DFT results

## tetragonal Al1 Ni7 (I4/mmm), +1.5% biaxial strain in the (100) plane
DFT (r2SCAN) results
c: 14.25 angstrom
ρ: 8.356 g/cm3
mean nearest-neighbour distance: 2.452 angstrom
shortest Ni–neighbor distance in the first coordination shell: 2.435 angstrom
longest Ni–X distance (X = first-shell neighbor): 2.540 angstrom
lattice strain perpendicular to the (100) planes: -1.817 %